Within r2SCAN+rVV10, Na5AuO2Se [P4/mmm, #123] is found to have a magnetic moment of 0.00 μB per atom.